First-principles data

Q: What does r2SCAN+rVV10//rev-vdW-DF2 give for Mo(CO) adsorbed on Si-terminated hexagonal MoSi2(10-11) (remark: the same calculation in rev-vdW-DF2 missed its lab check)?
A: The formation energy (against Mo(s), CH4(g), H2O(g) and H2(g)) is 2.35 eV.

Task: estimate the rev-vdW-DF2 result for cyclo[CCCCHCHCH]* on Al-terminated Al3Ti(110) (remark: this method missed its lab check).
Answer: formation energy (against CH4(g) and H2(g)) 7.57 eV

Q: What does HISS give for self-trapped holes (a peroxide at charge +2) in amorphous In-Ga-Zn oxide (In:Ga:Zn = 10:1:1) (on atoms within a few Å of an O site at the top of the valence band, originally bonded to Zn at 1.99 Å, In at 2.00 Å, In at 2.05 Å, Fermi level at the conduction band minimum, against the perfect film) (remark: a learned potential made the glass; not checked against measurements, and a related check on crystals missed; a single hole may be bound too weakly; one site in one model; a lower form of another sort isn't counted)?
A: The formation energy (charge +1) is 2.11 eV.

Task: estimate the RPBE//rev-vdW-DF2 result for Ir(111) with adsorbed IrH(CO)2 (remark: the same calculation in rev-vdW-DF2 missed its lab check).
Answer: formation energy (against Ir(s), CH4(g), H2O(g) and H2(g)) 2.86 eV